We ran r²SCAN+rVV10 on the reaction Ca-O + H2 → Ca-H + H-O of one molecule with one Ca-O bond in CaMgSi₂O₆ (amorphous) (at one 2.45 Å bond picked for a low product, with the attacked Ca bonded to 5 O, and the leaving O to 1 Si, 1 Mg and 1 Ca at angles of 98° and 137° to the bond, with the molecule beside it, before it reacts) (remark: a learned potential made the glass; other bonds change too) and found that its Bader charge on the attacked Ca atom is 1.65 e, its atoms-in-molecules (AIM) net charge of the leaving oxygen is -1.62 e, its Bader charge on the attacking H atom of the molecule is -0.06 e and its net atomic charge of the transferred H from Bader analysis is 0.04 e.